Calculations on F on O's site next to a vacancy of O in monoclinic HfO2 (space group P21/c) (on the O site with 4 Hf neighbours at a mean 2.20 Å and the O site with 3 Hf neighbours at a mean 2.08 Å, net spin 1 μB at charge 0 and 0 μB at charge -1) with r2SCAN (remark: the host also self-traps holes; such values missed their lab check) yield a FWHM at 0 K of the luminescence from hole capture by a centre of charge -1 of 0.44 eV.